Formula	Space group	Case	Theory	Remark	Result
Co on the Ni site at the coincidence interface between NiAl(110) and Si-terminated 3C-SiC(111)	-	most stable site, one solute atom per 1.16 nm², matched at 10:14 surface cells, rotated by 10.9°, SiC strained by 1.4% and -0.6%	r2SCAN	an idealized interface, with no sites tried inside the SiC	shortest Co–C interatomic distance involving the solute 2.20 Å; shortest Co–Si interatomic distance involving the solute 2.41 Å; shortest Co–Al interatomic distance involving the solute 2.53 Å; shortest Co–Ni interatomic distance involving the solute 2.85 Å; Bader charge of the Co solute -0.79 e; Hirshfeld magnetic moment of the cobalt solute 1.01 Bohr magnetons
reaction MoH2Cp2* → MoHCp2* + H* on Mo(110) precovered with 11.4 O per nm²	-	1.75 nm² cell	harmonic transition-state theory on rev-vdW-DF2	this method missed its lab check on clean surfaces' barriers; an adsorbate's ring lies on the surface, and has nearly left its metal; the layer has a lower arrangement that the search missed; the barrier may be far too high, as the path may not begin at the reactant's lowest pose; the layer rearranges into a higher form than its reference, and a lower one may exist; only an estimate, as no saddle converged; may be too fast, as any rise to the separated fragments isn't counted	base-10 logarithm of the forward reaction rate constant in s⁻¹ at 200 °C 5.4; base-10 logarithm of the forward reaction rate constant in s⁻¹ at 300 °C 6.8; base-10 logarithm of the forward reaction rate constant in s⁻¹ at 400 °C 7.8
H-terminated Si(100)-(2×1) with one H per dimer atom	-	reaction Si-H* + Sb(OEt)3 → Si-Sb(OEt)2* + EtOH (ligand exchange on a hydrogen-ended surface), 1.18 nm² cell	r2SCAN+rVV10	not checked against measurements	surface reaction barrier from the adsorbed reactant, E_act 0.91 eV; ΔE‡ measured from the infinitely separated reactants 0.32 eV; reverse activation barrier measured from the adsorbed final state 0.19 eV
Mo–O bond cleavage in MoO2(OH)-OMoO2OH (a cluster model of MoO3) by HF2⁻ in aqueous solution	-	2 further explicit waters, etchant at 1 mol/L, a path on which the metal first binds the new group	ωB97M-V/SMD//B3LYP-D4	this method missed its lab check; the metal has fewer neighbors than in many solids, so may react far more easily than its film; the metal may hold too few waters; ωB97M-V's barriers on metals are below measured ones; forms with a further bridge, which can be much lower, were left out	gas-phase electronic contribution to the activation free energy at 25 °C 32.8 kJ mol⁻¹; ΔΔG‡_solv (continuum model, 25 °C) 3.0 kJ mol⁻¹; ZPE part of the Gibbs barrier (25 °C) -5.2 kJ mol⁻¹; thermal enthalpy term in the activation free energy at 25 °C -0.2 kJ mol⁻¹; activation entropy term −TΔS‡ at 25 °C -2.3 kJ mol⁻¹
amorphous multicomponent oxide with In, Ga and Zn cations in a mole ratio of 2:1:2	-	Zn atom (bonded to 4 O at 1.92 to 2.05 Å), defect-free, quenched sample 7	HSE06 on r2SCAN geometries	such values missed their lab check; a learned potential made the glass	⁶⁷Zn quadrupole coupling constant (C_Q) 24.2 MHz
orthorhombic titanium disilicide	Cmcm	(C(i)–V(Si)) defect complex, vacancy on the 4c Si site whose nearest neighbor is Si at 2.51 Å, in a hole beside the vacant site	PBEsol + defect scattering theory	not checked against measurements	orientationally averaged specific residual resistivity (dilute limit) 58.5 μΩ cm per at.%
a shorted capacitor of wurtzite AlN (0001) between Ru(0001) electrodes	-	8 cation planes thick, hcp Ru strained to fit the film, abrupt single-domain model, with 1/3 N removed for each outermost cation at its top interface, polarized toward the top interface	PBEsol with a finer k-mesh on r2SCAN+rVV10 geometries	not checked against measurements; includes any change in the interface's reconstruction	energy change from the stoichiometric interface (relative to N2 at 0 K, uncorrected) 3.08 eV per N removed
missing O atom with F added, near the boundary of amorphous La2O3 on amorphous SiO2	-	6.1 Å into the amorphous La2O3 from interface 1	HISS	one site in one model; includes a wider rearrangement of the stack; involves a charge at which the stack's own anions bond to each other; the same calculation in HSE06 missed its lab check	+3/+1 trap level above the valence band edge of amorphous La2O3 1.80 eV
Zr2Al2O7 in the amorphous state	-	one Ne atom	r2SCAN+rVV10	not checked against measurements; a learned potential made the glass; in some cells counted from a lower form of the glass	permeation energy barrier ΔE_perm (top of the easiest pathway through the glass, with the free gas as zero), median value for 5 cells 2.84 eV; permeation activation energy E_P including zero-point energy (highest point of the easiest path across the glass, gas-phase reference, 5-cell median) 2.89 eV; median diffusion barrier over 5 cells (highest point on the lowest-barrier path through the glass, relative to the lowest-energy site) 2.48 eV; ZPE-corrected diffusion barrier (highest point on the lowest-barrier path through the glass, relative to the most stable site, median of 5 cells) 2.49 eV
layered hexagonal (held flat) Al0.75Sc0.25N with As on 2.08% of the anion sites	-	stress-free, one quasi-random Al36Sc12N47As cell	r2SCAN+rVV10	-	effective coordination number of As 5.0; average length of bonds to As 2.309 Å
SiO2 (amorphous, 1.4 free OH/nm²)	-	one impact of a neutral 50 eV Ar atom, incident at 75° from the normal, on a line that passes 1.09 Å from O 0.7 Å below the top and 0.87 Å from Si 1.7 Å below the top, slab at 0 K	r2SCAN molecular dynamics	not checked against measurements; one trajectory, not a mean; a learned potential made the glass	number of ruptured slab bonds left unhealed between the remaining atoms after relaxation 1; number of bonds created between the surviving slab atoms after relaxation 2
pristine (001) facet of monoclinic-phase HfO2	-	ordered monolayer of the carboxylic acid C12H22O2 (R-COOH → RCOO* + H*, R = undec-10-enyl, H* on a surface anion), 2.53 molecules per nm², 2 per cell	rev-vdW-DF2	this kind of calculation missed its lab check; includes a rearrangement of the surface	film thickness from the topmost atom of the uncoated substrate to the topmost atom of the monolayer, ignoring hydrogen 8.2 Å
amorphous In-Ga-Zn oxide (In:Ga:Zn = 2:3:1)	-	102 O atoms, defect-free, quenched sample 8	r2SCAN	not checked against measurements; a learned potential made the glass	initial-state ΔBE(O 1s), avg. of the 5 atoms bonded to 2 Ga + 1 Zn vs. avg. of all O 0.02 eV; average initial-state chemical shift in O 1s binding energy for the 9 sites that are 3-fold coordinated by gallium, referenced to the mean over all oxygen sites 0.18 eV; initial-state ΔBE(O 1s), avg. of the 13 atoms bonded to 2 In + 1 Ga vs. avg. of all O -0.13 eV; initial-state ΔBE(O 1s), avg. of the 9 atoms bonded to 2 In + 2 Ga vs. avg. of all O 0.08 eV; mean initial-state O 1s BE of the 9 atoms with a first shell of 2 In, 1 Ga and 1 Zn minus that of all O atoms 0.11 eV; average initial-state chemical shift in O 1s binding energy for the 3 sites that are 3-fold coordinated by indium, referenced to the mean over all oxygen sites -0.29 eV
metal-insulator-metal stack (amorphous HfO2, TaN(001) electrodes, O excess of 4.8 atoms/nm²)	-	added N atom (bonded to 1 Ta at 1.85 Å and 2 Hf at 2.14 to 2.19 Å; 2.1 Å into the amorphous HfO2 from the electrode's outer plane) at N on O's site (2.1 Å into the amorphous HfO2 from the electrode's outer plane) in a stack	r2SCAN	one small model of the interface; the stack has a lower, rebuilt form; includes a wider rearrangement of the stack	Bader partial charge q of nitrogen (ground state) -1.57 e; on-site electron population difference, core-hole state minus ground state, in bands within ~1 eV of E_F 0.00
aqueous [Mo(C4H4O6)(H2O)3]⁺ ion	-	octahedral, quartet, ligand bound by 1 alcohol OH and 2 carboxyl O, protonated at alcohol O and coordinated alcohol O; ligand, in any protonation state: L-tartrate	B3LYP-D4/C-PCM with no outer waters	-	d_min(Mo–O_carboxyl) 2.062 Å; length of the longest molybdenum–carboxyl oxygen bond 2.072 Å; bond length from Mo to the ligand's alcohol OH 2.143 Å; shortest Mo–OH2 bond length 2.149 Å; longest Mo–OH2 bond length 2.175 Å
La/V-codoped ZrO2 in the antipolar Pbca phase, 9.38 cation% La and 9.38 cation% V	-	stress-free, one quasi-random Zr26La3V3O64 cell	HSE06 on r2SCAN+rVV10 geometries	not checked against measurements	calculated electronic band gap (counting any defect levels) 2.79 eV
tin-doped ZrO2, monoclinic P21/c polymorph, 6.25% cation-site doping	-	clamped to the polar phase's (111) plane at 0% biaxial strain, in its own lowest orientation, one quasi-random Zr30Sn2O64 cell	r2SCAN	not checked against measurements; the monoclinic phase is strongly distorted	mean static dielectric constant at fixed strain 26.4; ε_r,⊥ (static, clamped), long axis ~55° and twofold axis ~55° to the film's normal, normal within its acute angle 22.4; tr(ε_∞)/3 4.81; lowest principal low-frequency permittivity at constant strain, electronic plus ionic 16.9; intermediate principal value of the clamped static dielectric tensor 24.8; maximum principal value of the clamped static dielectric tensor (constant strain) 37.6
germanium	-	S(Ge) defect, charge +2, no free-carrier scattering, 1e20 defects/cm³	HSE06 (partly with r2SCAN force constants) + T-matrix and Boltzmann transport	the same calculation in r2SCAN missed its lab check on dopants that give free carriers; from a small supercell, whose images affect the defect strongly	average phonon-defect relaxation rate 1/τ at 0.5 THz, mass mismatch only 0.0032 ns⁻¹; average phonon-defect relaxation rate 1/τ at 1 THz, mass mismatch only 0.054 ns⁻¹; average phonon-defect relaxation rate 1/τ at 1.5 THz, mass mismatch only 0.32 ns⁻¹; average phonon-defect relaxation rate 1/τ at 2 THz, mass mismatch only 2.1 ns⁻¹; average phonon-defect relaxation rate 1/τ at 3 THz, mass mismatch only 13 ns⁻¹; average phonon-defect relaxation rate 1/τ at 4 THz, mass mismatch only 17 ns⁻¹
the gas-phase reaction Hf(MeCp)2(CH3)2 + cyclo[NHSiH2NHSiH2] → Hf(NHSiH2NHSiH2(cyclo[C(CH3)CHCHCHCH]))(MeCp)(CH3)2	-	second reactant: a molecular model of a silazane ring of two Si; surface modeled: silicon nitride	PW6B95-D3(BJ)//ωB97X-D3(BJ)	not checked against measurements; a structure keeps a stray imaginary mode; a lower saddle may exist	enthalpy of activation at 298 K (singlet pathway, from separated reactants) 124.9 kJ mol⁻¹
Si-O hydrolysis step in acidic wet etching of low-k OSG (modeled by the Si(CH3)2(OH)-OH cluster) with aqueous H3O⁺	-	3 further explicit waters, etchant at 1 mol/L, associative path	LC-ωPBE-D3(BJ)/SMD//B3LYP-D4	this method missed its lab check; probably too high, as the hydronium must stay beside the bond	overall free-energy barrier ΔG‡ (25 °C, largest climb from the reactants or any earlier minimum) 80.4 kJ mol⁻¹; log10(k_Eyring/s⁻¹) per bond at 25 °C with 1 mol/L etchant -1.3
lone Co atom adsorbed on Au(111) with both in-plane lattice constants expanded by 3%	-	-	transition-state theory on RPBE with r2SCAN+rVV10's prefactor	not checked against measurements; the prefactor is assumed, and may be tenfold off	atomic exchange rate per path, adatom with surface atom, at 25 °C 5.1e+09 s⁻¹; atomic exchange rate per path, adatom with surface atom, at 100 °C 1.9e+10 s⁻¹; atomic exchange rate per path, adatom with surface atom, at 250 °C 8.3e+10 s⁻¹
the aqueous oxidation of the Si-Si bond of SiH(OSiH3)(SiH3)-SiH3 (a cluster model of silicon's native oxide) by ClO⁻	-	3 further explicit waters, etchant at 1 mol/L, an alternative to the lowest path found, multistep oxidation	ωB97M-V/SMD//B3LYP-D4	this method missed its lab check; only the oxidant's O transfer was searched, and its Cl transfer may be much faster	overall free-energy barrier ΔG‡ (25 °C, largest climb from the reactants or any earlier minimum) 45.6 kJ mol⁻¹
the gas-phase protolysis Ti(CH3)Cl3 + (CH3)3CNH2 → Ti((CH3)3CNH)(CH3)Cl2 + HCl	-	-	transition-state theory with Eckart tunneling on ωB97M-V//ωB97X-D3(BJ)	this method missed its lab check on rates	decadic logarithm of the fraction of reactive collisions in the infinite-pressure limit at 100 °C -13.8; decadic logarithm of the fraction of reactive collisions in the infinite-pressure limit at 200 °C -12.1; decadic logarithm of the fraction of reactive collisions in the infinite-pressure limit at 300 °C -11.0; decadic logarithm of the fraction of reactive collisions in the infinite-pressure limit at 400 °C -10.3
aqueous [Zn(C5H7NO4)(H2O)4]	-	octahedral, singlet, ligand bound by 1 amine N and 1 carboxyl O; ligand, in any protonation state: L-glutamate	B3LYP-D4/C-PCM with 12 explicit outer waters	-	mean zinc–carboxyl oxygen bond length 2.100 Å; avg. d(Zn–N_amine) 2.138 Å; mean zinc–oxygen distance for inner-sphere water ligands 2.153 Å; n_HB donated to outer-shell waters 5; number of hydrogen bonds accepted from outer-sphere water molecules 7